DFT results

| formula | space group | system | theory | remark | ω_max(Γ) [cm-1] | measured |
|---|---|---|---|---|---|---|
| rutile O2Ti | - | -3% equibiaxial strain in (001) | PET-OMat-S (machine-learned potential) | without LO-TO splitting | 823 | unstrained O2Ti (rutile, P42/mnm): highest zone-centre phonon = 826 cm⁻¹ (single crystal, B2g mode) |
| PbSbAsO6 | P312 | -1% biaxial strain in the (0001) plane | DFT-PBE | without LO-TO splitting | 660 | - |